{"compound": "Al2CuAg", "space_group": "Imm2", "method": "PBE", "atomic volume [Å³ per atom]": 15.3}
{"compound": "PdPtSe4(010) surface", "space_group": "P21/c", "system": "11.8 Å film", "method": "r2SCAN", "electron affinity (EA) [eV]": 4.45}
{"compound": "zinc-blende InP", "space_group": "F-43m", "system": "As substituting for P, 1 in 16", "method": "PBE+D3(BJ)", "remark": "doubtful: it includes the strain energy of another functional's geometry", "substitution energy E_sub [eV]": 0.07}
{"compound": "Bi3Sn3Th2", "space_group": "R-3m", "system": "substitutional antimony impurity at the tin site (Sb_{Sn}), 1 in 12", "method": "r2SCAN", "density of states within about 0.4 eV of the Fermi energy [states/eV per atom]": 0.556}
{"compound": "La2Si2O7", "space_group": "P21/m", "method": "PBEsol", "computed largest eigenvalue gap in the neighborhood of the Fermi level [eV]": 4.899, "computed HOMO-LUMO gap [eV]": 4.899}
{"compound": "GaInN2", "space_group": "P-4m2", "system": "neutral vacancy on the gallium sublattice (V_{Ga}), 32-atom cell, from the pure elements", "method": "MACE-MPA-0 (machine-learned potential)", "formation enthalpy [eV]": 5.95}
{"compound": "AlGaSb2", "space_group": "Cm", "method": "PBE", "density of states within about 0.2 eV of the Fermi energy [states/eV per atom]": 0.398}
{"compound": "RhIrSr2Ba2O8", "space_group": "Amm2", "method": "PBEsol", "atomic volume [Å³ per atom]": 14.2}
{"compound": "WN(10-10) surface", "space_group": "P63mc", "system": "5.0 Å film", "method": "PBE", "surface energy σ [J/m^2]": 1.16}
{"compound": "Zn2CdMgO4", "space_group": "Amm2", "system": "substitutional tin impurity at the cadmium site (Sn_{Cd}), 1 in 4", "method": "PET-OMat-S (machine-learned potential)", "substitution energy E_sub [eV]": -0.11}
{"compound": "AlBN2(11-20) surface", "space_group": "P3m1", "system": "5.7 Å film", "method": "PBE", "remark": "doubtful: it includes the strain energy of another functional's geometry", "surface energy σ [J/m^2]": 0.66}
{"compound": "BiSbSeTe2", "space_group": "R3m", "system": "2D sheet, 1 layer", "method": "LDA", "remark": "doubtful", "electron affinity (EA) [eV]": 5.01}
{"compound": "MnSe2", "space_group": "Pa-3", "system": "(001) surface, 5.8 Å film", "method": "r2SCAN", "remark": "not the ground state; doubtful", "density of states within about 0.2 eV of the Fermi energy [states/eV per atom]": 0.278, "spin polarization near EF [%]": 28.43}
{"compound": "hcp Al", "system": "neutral vacancy (V_{Al}), 36-atom cell", "method": "PBEsol", "mean outward relaxation of the nearest neighbours around the defect [angstrom]": -0.035, "largest displacement magnitude among host-lattice atoms [angstrom]": 0.042}
{"compound": "NiCoSi2", "space_group": "P21", "method": "r2SCAN", "density of states within about 0.2 eV of the Fermi energy [states/eV per atom]": 0.385}
{"compound": "Zr2Pt3S3Se7", "space_group": "P3m1", "system": "neutral Zr vacancy (next to 6 Se), 45-atom cell, from the pure elements", "method": "LDA", "remark": "doubtful: it includes the strain energy of another functional's geometry", "formation enthalpy [eV]": 7.29}
{"compound": "SnGe2(010) surface", "space_group": "Imm2", "system": "12.8 Å film, hydrogen-capped", "method": "PBE+D3", "surface formation energy with respect to the bulk and H2 molecules [J/m^2]": 0.546}
{"compound": "FeLa2ScO6", "space_group": "R-3", "method": "HSE06", "remark": "not the ground state", "computed electronic band gap [eV]": 1.38}
{"compound": "Sc2YN3", "space_group": "Pmmm", "system": "substitutional magnesium impurity at the yttrium site (Mg_{Y}), 1 in 4", "method": "PBEsol", "substitution energy E_sub [eV]": 2.95}
{"compound": "TiMoN2", "space_group": "P-6m2", "system": "C substituting for N, under +0.8% of biaxial strain in the (0001) plane, 5.56% C", "method": "PBE", "unit cell dimension a [angstrom]": 2.889, "length of lattice vector c [angstrom]": 5.576, "mean dopant–neighbour distance over the 6 closest atoms [angstrom]": 2.176, "relative change in volume per atom [%]": 0.158}
{"compound": "LaY2TaO7", "space_group": "Cmcm", "method": "PBEsol", "me* [m0]": 1.76}
{"compound": "AlInO3", "space_group": "R3m", "method": "PBE", "elastic stiffness constant C44 [GPa]": 101.0, "Poisson's ratio (Voigt–Reuss–Hill average)": 0.296, "aggregate compressional wave velocity VP [km s⁻¹]": 7.268, "transverse sound velocity vt of the polycrystalline aggregate [km s⁻¹]": 3.910, "Debye temperature derived from elastic moduli [K]": 580.2}
{"compound": "AlInCdS4", "space_group": "R3m", "system": "2D sheet, 2 layers", "method": "r²SCAN+D3(BJ)", "computed direct gap Eg,dir [eV]": 1.307}
{"compound": "Ru2ThGe2", "space_group": "I4/mmm", "system": "substitutional arsenic impurity at the germanium site (As_{Ge}), 1 in 10", "method": "r2SCAN", "density of states within about 0.4 eV of the Fermi energy [states/eV per atom]": 0.424}
{"compound": "WZnO4(010) surface", "space_group": "P2/c", "system": "11.6 Å film", "method": "PBE", "electron affinity (EA) [eV]": 4.21}
{"compound": "Zn2SSe", "space_group": "R3m", "system": "substitutional antimony impurity at the sulfur site (Sb_{S}), 1 in 7", "method": "PBE+D3", "remark": "doubtful: it includes the strain energy of another functional's geometry", "substitution energy E_sub [eV]": 2.94}
{"compound": "InBAlAs3", "space_group": "Imm2", "system": "(100) surface, 5.7 Å film", "method": "r2SCAN", "vacuum work function [eV]": 4.72}
{"compound": "MoWSe4", "space_group": "P-6m2", "system": "neutral W vacancy, 24-atom cell", "method": "PBEsol", "remark": "doubtful: the moment doesn't fit the electron count, so bands are partly filled on this k-mesh", "total spin magnetic moment of the cell [μ_B]": 0.750, "highest spin moment of any atom [μ_B]": 0.108}
{"compound": "CdGePAs(11-20) surface", "space_group": "R3m", "system": "8.2 Å film", "method": "LDA", "ionization potential (IP) [eV]": 5.20}
{"compound": "AlGa3O6", "space_group": "Cm", "method": "revPBE+D3", "excess enthalpy over a mechanical mixture of C2/m Al2O3 and C2/m Ga2O3 [meV atom⁻¹]": -1.862}
{"compound": "BiIn(100) surface", "space_group": "P4/nmm", "system": "12.2 Å film", "method": "SevenNet-l3i5 (machine-learned potential)", "surface energy σ [J/m^2]": 0.31}
{"compound": "orthorhombic GeS", "space_group": "Pnma", "system": "sheet, 2 layers", "method": "rev-vdW-DF2", "remark": "doubtful", "me* [m0]": 1.27}